crystal  space group  measured  method  ΔHf [eV per atom]
β-indium(I) chloride  No. 63  InCl (cubic, P213): formation enthalpy = -186.2 kJ/mol (298 K)  PBE  -0.84
Os2ReS4Cl3  Cm  -  PBE  -0.54